DFT results

Crystal, Space group, Theory, Remark, Mixing energy relative to Mg2SiO4 and Zn2SiO4 in the Cmc21 structure [meV atom⁻¹]
MgZnSiO4, Cmc21, DFT (PBEsol), doubtful: the cell and its end members may not have kept one structure, 3.421
ordered Mg1.5Zn0.5SiO4, Cm, DFT (r2SCAN), doubtful: the cell and its end members may not have kept one structure, 0.519